Calculated properties

Q: What does GGA-PBEsol give for an adatom of scandium on the C15 Al₂Sc(100) surface with scandium as the outermost layer (most stable bulk-truncated termination) (remark: the same calculation in r2SCAN missed its lab check on pure metals' adatoms; its lowest form is Sc on Al's site plus Al adatom; this ideal face wouldn't be stable in equilibrium)?
A: The migration barrier (along the slower of two perpendicular surface axes) is 1.57 eV, the activation energy of diffusion, formation plus migration (along the slower of two perpendicular surface axes, stoichiometric crystal at 300 °C) is 2.12 eV, the migration barrier counted from the lowest metastable state on its path (along the slower of two perpendicular surface axes) is 1.19 eV, the migration barrier (along the faster of two perpendicular surface axes) is 1.36 eV, the activation energy of diffusion, formation plus migration (along the faster of two perpendicular surface axes, stoichiometric crystal at 300 °C) is 1.90 eV and the migration barrier counted from the lowest metastable state on its path (along the faster of two perpendicular surface axes) is 0.98 eV.

Q: What does r2SCAN meta-GGA give for Cu diffusing by the vacancy mechanism in NbC (niobium carbide) (Fm-3m, no. 225) (occupying the Nb lattice site, associated with a missing Nb atom) (remark: not checked against measurements; activation energies built on it missed their lab check)?
A: The migration barrier (in all three dimensions) is 3.73 eV and the top of the highest hop in which the guest moves (above the lowest guest-vacancy pair) is 0.22 eV.

Q: What does RPBE give for substitutional Si on the Zr sublattice paired with a single Zr vacancy in Zr₂Si (dizirconium silicide) (I4/mcm, no. 140) (remark: the same calculation in r2SCAN missed its lab check on diffusion in compounds; its lowest form is Si vacancy plus 2 × Si on Zr's site; a lower path may exist)?
A: The migration barrier (in the basal plane) is 1.92 eV, the activation energy of diffusion, formation plus migration (in the basal plane, stoichiometric crystal at 300 °C) is 7.21 eV, the migration barrier counted from the lowest metastable state on its path (in the basal plane) is 1.86 eV, the migration barrier (along c) is 1.40 eV, the activation energy of diffusion, formation plus migration (along c, stoichiometric crystal at 300 °C) is 6.69 eV and the migration barrier counted from the lowest metastable state on its path (along c) is 1.34 eV.

Q: What does GGA-PBEsol give for an Alᵢ center in Al₃Zr (zirconium trialuminide) (I4/mmm, no. 139) (D0_23 structure) (remark: the same calculation in r2SCAN missed its lab check on diffusion in compounds; a lower path may exist)?
A: The migration barrier (along c) is 1.35 eV and the activation energy of diffusion, formation plus migration (along c, stoichiometric crystal at 300 °C) is 3.72 eV.

Q: What does GGA-PBEsol give for diffusion of interstitial Cu in HfZrO₄ (HZO) (Pc, no. 7) (an ordered alloy, path: the lowest for long-range travel along one line, charge +1) (remark: not checked against measurements)?
A: The migration barrier is 1.12 eV.

Q: What does HSE06 hybrid DFT give for diffusion of interstitial Cr in diamond cubic silicon (Fd-3m, no. 227) (path: the lowest for long-range travel, charge +1)?
A: The migration barrier is 0.76 eV.

Task: estimate the r2SCAN meta-GGA result for diffusion of interstitial C in m-hafnium oxide (path: the lowest for long-range travel along one line, charge +4) (remark: not checked against measurements).
Answer: migration barrier 0.66 eV

Q: What does GGA-PBEsol give for diffusion of the Ru vacancy along the coincidence interface of RuAl(110) with Si-terminated 3C-SiC(111) (13:20 lattice match, 16.1° rotation, strains of 0.8% and -1.3% in SiC) (remark: the same calculation in r2SCAN missed its lab check; an idealized interface)?
A: The migration barrier (along [001]) is 2.91 eV, the migration barrier (along [1-10]) is 2.91 eV, the migration barrier in the easiest direction minus the bulk's is 0.72 eV and the migration barrier in the easiest direction minus the bulk's, plus the segregation energy is -0.20 eV.

Task: estimate the HSE06 hybrid DFT result for Ru migration by the interstitial mechanism in 4H-SiC (P63mc) (path: the lowest for long-range travel within one plane, charge 0) (remark: not checked against measurements).
Answer: migration barrier 1.76 eV

Q: What does RPBE give for the Ti vacancy on Al-terminated L10 TiAl(111) (ideal cut, lowest-energy termination) (remark: the same calculation in r2SCAN missed its lab check on pure metals' adatoms; its lowest form is 2 × Al vacancy plus Al on Ti's site plus Al adatom; may include the magnetism of the slab's underside; uses lower magnetic states in which it wasn't relaxed; this ideal face wouldn't be stable in equilibrium)?
A: The migration barrier (along [1-10]) is 2.09 eV, the saddle-point energy relative to the unreconstructed defect (along [1-10]) is 1.11 eV, the migration barrier (across [1-10]) is 2.09 eV and the saddle-point energy relative to the unreconstructed defect (across [1-10]) is 1.11 eV.

Task: estimate the RPBE result for in-plane diffusion of the Ru self-interstitial at the Σ5 (210)[001] symmetric tilt GB of CsCl-type RuAl (remark: not checked against measurements; the defect's lowest form includes an antisite, and might come apart).
Answer: migration barrier (along [001]) 0.82 eV, migration barrier (along [1-20]) 1.73 eV, migration barrier in the easiest direction minus the bulk's 0.76 eV and migration barrier in the easiest direction minus the bulk's, plus the segregation energy -2.01 eV

Task: estimate the PBEsol on r2SCAN geometries result for Ru diffusing by the vacancy mechanism in Zr (zirconium) (P6₃/mmc, no. 194) (occupying the Zr lattice site, associated with a missing Zr atom) (remark: not checked against measurements).
Answer: migration barrier (within the (001) plane) 0.96 eV, top of the highest hop in which the guest moves (above the lowest guest-vacancy pair) 0.96 eV and solute-vacancy binding energy (positive if they attract) 0.31 eV

Q: What does PBEsol on r2SCAN geometries give for W diffusing by the vacancy mechanism in NbN (niobium nitride) (P-6m2, no. 187) (occupying the Nb lattice site, associated with a missing Nb atom) (remark: not checked against measurements; activation energies built on it missed their lab check)?
A: The migration barrier (along [001]) is 3.30 eV, the upper bound on the migration barrier (in all three dimensions) is 4.03 eV and the top of the highest hop in which the guest moves (above the lowest guest-vacancy pair) is 2.03 eV.

Q: What does optB86b-vdW on r2SCAN geometries give for Ge migration by the interstitial mechanism in TaC (Fm-3m) (remark: not checked against measurements)?
A: The migration barrier (in all three dimensions) is 3.48 eV, the solution energy at the highest saddle (against bulk Ge) is 12.45 eV, the energy of the true interstitial above the lowest form, where it takes a host atom's site is 1.35 eV and the migration barrier as a true interstitial, never resting on a host atom's site is 2.13 eV.

Task: estimate the RPBE on r2SCAN geometries result for diffusion of interstitial Li in TiSi₂ (titanium disilicide) (Fddd, no. 70) (a is the shortest and c the longest lattice vector) (remark: not checked against measurements).
Answer: migration barrier (along [110]) 0.39 eV, migration barrier (in all three dimensions) 0.61 eV and solution energy at the highest saddle (against bulk Li) 2.78 eV

Q: What does RPBE give for the Ni adatom on Al/Ni-terminated D513 Ni2Al3(01-11) (most stable bulk-truncated termination) (remark: the same calculation in r2SCAN missed its lab check on pure metals' adatoms; a lower form of the defect may exist; this ideal face wouldn't be stable in equilibrium)?
A: The migration barrier (along [100]) is 1.00 eV, the activation energy of diffusion, formation plus migration (along [100], stoichiometric crystal at 300 °C) is 2.12 eV, the migration barrier (across [100]) is 1.61 eV and the activation energy of diffusion, formation plus migration (across [100], stoichiometric crystal at 300 °C) is 2.73 eV.

Task: estimate the RPBE result for the Au vacancy on Al/Au-terminated fluorite AuAl2(110) (unreconstructed) (remark: the same calculation in r2SCAN missed its lab check on pure metals' adatoms; its lowest form is Al vacancy plus Al on Au's site; a lower path may exist; may depend on the cell's size; this ideal face wouldn't be stable in equilibrium).
Answer: migration barrier (along [-110]) 0.88 eV, activation energy of diffusion, formation plus migration (along [-110], stoichiometric crystal at 300 °C) 1.84 eV, saddle-point energy relative to the unreconstructed defect (along [-110]) 0.77 eV, migration barrier (across [-110]) 1.31 eV, activation energy of diffusion, formation plus migration (across [-110], stoichiometric crystal at 300 °C) 2.27 eV and migration barrier counted from the lowest metastable state on its path (across [-110]) 1.20 eV

Q: What does GGA-PBEsol give for Cl migration by the interstitial mechanism in cubic Y2O3 (Ia-3) (path: the lowest for long-range travel, charge -1) (remark: not checked against measurements)?
A: The migration barrier is 1.88 eV.

Q: What does RPBE on r2SCAN geometries give for Cu migration by the vacancy mechanism in Ta2N (P-31m) (on Ta's site, paired with a vacancy of Ta) (remark: not checked against measurements; activation energies built on it missed their lab check)?
A: The migration barrier (within the (001) plane) is 3.16 eV, the upper bound on the migration barrier (in all three dimensions) is 3.31 eV and the top of the highest hop in which the guest moves (above the lowest guest-vacancy pair) is 2.99 eV.

Task: estimate the r2SCAN meta-GGA result for diffusion of interstitial Ta in TiN (titanium nitride) (Fm-3m, no. 225) (remark: not checked against measurements; a lower path may be missing).
Answer: migration barrier (in all three dimensions) 2.45 eV and solution energy at the highest saddle (against bulk Ta) 12.91 eV

Task: estimate the GGA-PBEsol result for diffusion of the N vacancy along the (11-22) twin boundary in WC-type TaN (remark: not checked against measurements).
Answer: migration barrier (along [1-100]) 2.39 eV, migration barrier (along [11-2-3]) 2.25 eV, migration barrier in the easiest direction minus the bulk's -1.64 eV and migration barrier in the easiest direction minus the bulk's, plus the segregation energy -3.10 eV

Task: estimate the GGA-PBEsol result for a V_Al center in Al₃Ni (Pnma, no. 62) (remark: the same calculation in r2SCAN missed its lab check on diffusion in compounds).
Answer: migration barrier (along a) 0.56 eV, activation energy of diffusion, formation plus migration (along a, stoichiometric crystal at 300 °C) 2.15 eV, migration barrier (along b) 0.52 eV, activation energy of diffusion, formation plus migration (along b, stoichiometric crystal at 300 °C) 2.11 eV, migration barrier (along c) 0.34 eV and activation energy of diffusion, formation plus migration (along c, stoichiometric crystal at 300 °C) 1.93 eV

Task: estimate the r2SCAN meta-GGA result for vacancy-assisted diffusion of substitutional Ni on Mg sites in rock-salt magnesium oxide (path: the lowest for long-range travel, charge -2) (remark: not checked against measurements).
Answer: migration barrier 2.05 eV

Task: estimate the optB86b-vdW on r2SCAN geometries result for Na migration by the vacancy mechanism in CoSi2 (Fm-3m) (on Si's site, paired with a vacancy of Si) (remark: not checked against measurements; activation energies built on it missed their lab check).
Answer: migration barrier (in all three dimensions) 2.53 eV and top of the highest hop in which the guest moves (above the lowest guest-vacancy pair) 2.55 eV